Calculated properties

| Crystal | Symmetry | Theory | Result |
|---|---|---|---|
| RuNi2CaO6 | #146 | r2SCAN+U | m_e* in the ab plane 18 m₀; electron m* (∥ c) 3.9 m₀ |
| Bi3TaO7 | P-1 | r2SCAN | electron mass 14° off the [101] direction 0.96 m₀; electron mass 22° off the [01−1] direction 1.9 m₀; electron mass 10° off the [1−1−1] direction 2.3 m₀ |
| Cs7Ca4N45 | #2 | r2SCAN | electron effective mass at 7° from the normal to the ac plane 3.3 m₀; electron effective mass at 18° from the a axis 5.4 m₀; electron mass 11° off the [101] direction 11 m₀ |
| wurtzite MgTe | - | r2SCAN+rVV10 | m_e* in the ab plane 0.21 m₀; electron m* (∥ c) 0.19 m₀ |
| C6H8KNO4 | C2/c | r2SCAN+rVV10 | effective electron mass in the b direction 4.9 m₀ |
| ScCaCsBr6 | #149 | r2SCAN+rVV10 | m_e* in the ab plane 25 m₀; electron m* (∥ c) 33 m₀ |
| NbTaAg2O6 | #123 | r2SCAN | m_e* in the ab plane 0.32 m₀ |
| VSc2FeO6 | #1 | r2SCAN+U | electron mass 2° off the [10−1] direction 16 m₀; electron effective mass at 16° from the b axis 36 m₀ |
| WZnO4 | #14 | r2SCAN | electron m* (∥ c) 0.31 m₀; effective electron mass in the b direction 0.49 m₀; electron effective mass perpendicular to the bc plane 6.2 m₀ |
| AgZrBr6 | C2/m | r2SCAN+rVV10 | electron mass 4° off the [101] direction 1.1 m₀; effective electron mass in the b direction 4.9 m₀; electron mass 5° off the [10−1] direction 21 m₀ |
| graftonite-type Mn3(PO4)2 | P21/c | r2SCAN+U | effective electron mass in the b direction 0.43 m₀; electron effective mass at 14° from the a axis 0.49 m₀; m_e* at 14° from the ab-plane normal 0.53 m₀ |
| InBaF6 | #13 | r2SCAN | electron effective mass at 6° from the a axis 6.8 m₀ |
| YGdO2Se | #156 | r2SCAN | m_e* in the ab plane 0.82 m₀; electron m* (∥ c) 0.96 m₀ |
| MoAt3 | #193 | r2SCAN+rVV10 | m_e* in the ab plane 1.8 m₀; electron m* (∥ c) 0.56 m₀ |
| GaCsSb2 | #15 | r2SCAN+rVV10 | m_e* at 6° from the ab-plane normal 0.31 m₀; electron effective mass at 6° from the a axis 0.40 m₀; effective electron mass in the b direction 0.76 m₀ |
| Zn2Mg2CsP3 | #115 | r2SCAN | m_e* in the ab plane 0.35 m₀; electron m* (∥ c) 0.46 m₀ |
| PaNi2K3O6 | #12 | r2SCAN+U | electron effective mass along [101] 16 m₀; electron mass 8° off the [10−1] direction 45 m₀ |
| Rb2Cu3F8 | C2/m | r2SCAN | electron effective mass along a 45 m₀ |
| Ba3Te2Se | #164 | r2SCAN+rVV10 | m_e* in the ab plane 0.39 m₀; electron m* (∥ c) 0.40 m₀ |
| IrBa3O6 | #12 | r2SCAN | effective electron mass in the b direction 0.94 m₀; electron m* (∥ c) 1.5 m₀; electron effective mass perpendicular to the bc plane 24 m₀ |
| C8H4O8Pb2 | #2 | r2SCAN+rVV10 | electron mass 14° off the [11−1] direction 1.4 m₀; electron mass 21° off the [101] direction 2.3 m₀; electron mass 20° off the [1−1−1] direction 5.3 m₀ |
| BiAc2K3S6 | #12 | r2SCAN+rVV10 | electron effective mass perpendicular to the ab plane 0.62 m₀; electron effective mass along a 0.94 m₀; effective electron mass in the b direction 0.97 m₀ |
| Al2MgBa2As4 | #12 | r2SCAN+rVV10 | effective electron mass in the b direction 0.14 m₀; effective mass of electrons at an angle of 11° to the crystallographic c axis 0.80 m₀; electron effective mass at 11° from the normal to the bc plane 1.5 m₀ |
| C18H10N2SSe | #31 | r2SCAN+rVV10 | electron m* (∥ c) 3.2 m₀; electron effective mass along a 5.1 m₀; effective electron mass in the b direction 8.9 m₀ |
| V5O12 | #5 | r2SCAN+U | effective mass of electrons at an angle of 7° to the crystallographic c axis 9.7 m₀; effective electron mass in the b direction 14 m₀; electron effective mass at 7° from the normal to the bc plane 40 m₀ |
| BiLi2S3 | #2 | r2SCAN | electron effective mass at 7° from the a axis 0.13 m₀; electron effective mass at 15° from the normal to the ac plane 3.8 m₀; m_e* at 7° from the ab-plane normal 10 m₀ |
| RbGeIO6 | #149 | r2SCAN | m_e* in the ab plane 0.55 m₀; electron m* (∥ c) 1.2 m₀ |
| C14H12F2N2O3 | P-1 | r2SCAN+rVV10 | electron mass 8° off the [1−1−1] direction 14 m₀; electron mass 18° off the [01−1] direction 31 m₀ |
| MgCeSr2S5 | #36 | r2SCAN | electron effective mass along a 28 m₀ |
| HfSc2MgO6 | #146 | r2SCAN | m_e* in the ab plane 2.9 m₀; electron m* (∥ c) 9.7 m₀ |
| TlCs3O2 | #59 | r2SCAN+rVV10 | electron effective mass along a 0.34 m₀; electron m* (∥ c) 1.8 m₀; effective electron mass in the b direction 22 m₀ |
| LaK3O3 | #74 | r2SCAN | electron m* (∥ c) 0.53 m₀; electron effective mass along a 0.69 m₀; effective electron mass in the b direction 0.69 m₀ |